N2VZr2(1 1 0) in C2/m, monoclinic (4.1 Å thick) was studied in BEEF-vdW (remark: doubtful: it includes the strain energy of another functional's geometry), where its surface energy equals 2.42 J/m².
The (100) surface of SrCaMgAsSb in Cmc21 (9.0 Å film) was studied in HISS, where its theoretical smallest direct gap equals 1.322 eV.
Within DFT-r2SCAN, Mg substituting for Zn in Zr3Zn4Se in I4/mcm (1 in 16) is found to have a lattice constant a of 7.404 Å, a lattice constant c of 10.34 Å, a mean distance from the doped site to its 3 nearest neighbours of 2.578 Å and a change in volume per atom of 0.951 %.
Within DFT (LDA), Al3AsInP3(0 1 0) in Cm, monoclinic (7.9 Å thick) (remark: doubtful: it includes the strain energy of another functional's geometry) is found to have a surface energy of 0.95 J/m².
Within PBEsol+SOC, a neutral Si vacancy in NpNi2Si2 in I4/mmm (40-atom cell) (remark: doubtful: the run may have ended in a false, metastable or unconverged electronic or spin state) is found to have a density of states within about 0.4 eV of the Fermi level of 1.555 states/eV per atom, a net spin moment of the cell of 24.06 μB, a largest spin moment on one atom of 2.883 μB and a largest orbital moment on one atom, in size of 2.956 μB.
Within DFT-PBEsol, NiPt5 in Cmmm, orthorhombic is found to have a density of states within about 0.2 eV of the Fermi level of 1.642 states/eV per atom, a spin polarisation near the Fermi level of -28.94 % and a largest spin moment on one atom of 0.713 μB.
Within PET-OMAD-S (machine-learned potential), a substitutional B impurity at the Ge site in Cu2GeTe3 in Cm, monoclinic (site fraction 1/5) is found to have a substitution energy of 0.93 eV.
Mo2Si6W(0 0 1) in Fmmm, orthorhombic (13.6 Å thick) was studied in HSE12+SOC, where its theoretical band gap equals 0.00 eV.
PtTe in R-3m, rhombohedral was studied in HISS, where its density of states within about 0.4 eV of the Fermi level equals 0.361 states/eV per atom.
Within r²SCAN+D3(BJ), BrI in Cmcm is found to have a lattice constant a of 7.015 Å, a lattice constant b of 4.983 Å, a lattice constant c of 8.524 Å, a density of 4.610 g/cm³, a mean distance to the nearest neighbour of 2.745 Å and a mean distance from I to its 2 nearest neighbours of 2.745 Å. Experiment gives BrI (Cmc21) a density of 4.42 g/cm³ (298 K).
BaGaO5Ta(0 1 0) in C2/c, monoclinic (9.4 Å thick) was studied in DFT-HSE06, where its surface energy equals 2.13 J/m².
AlCo2Ni in I-4m2, tetragonal was studied in PBEsol+DMFT, where its largest lasting moment of a d shell in the paramagnet equals 0.861 μB and its largest instantaneous moment of a d shell equals 1.587 μB.